DFT results

[optB88-vdW] SrH4O3 [Pmc21], biaxially strained by -0.8% in the (100) plane: mean electron mass = 0.48 m_e
[WC] InBr, sheet: mean electron mass = 0.28 m_e
[LDA] BaSrZr2O6 [Amm2]: mean electron mass = 0.51 m_e
[PBE] 2H delafossite AgInO2, -3% (0001) biaxial strain, out-of-plane dimension fixed (remark: doubtful: the differences between the cells may be largely numerical noise or rounding): mean electron mass = 0.29 m_e
[PBEsol] Al6N5P [Cm]: mean electron mass = 0.28 m_e
[r2SCAN] GaAl3Se6 [Cm]: mean electron mass = 0.16 m_e
[PBE] Sc3AlO6 [R3] (remark: doubtful): mean electron mass = 2.62 m_e
[r2SCAN] RbAgO [P4/nmm]: mean electron mass = 0.73 m_e
[PBE] TaNbO5 [Pm], uniaxially strained by +1% along [001]: mean electron mass = 0.67 m_e
[WC] Mg2AsI [R3m]: mean electron mass = 0.15 m_e
[r2SCAN] hexagonal BN, biaxially strained by +1.5% in the (0001) plane: mean electron mass = 0.54 m_e
[vdW-DF-cx] Cd3ZnTe2Se2 [Amm2], uniaxially strained by -3.6% along [001]: mean electron mass = 0.07 m_e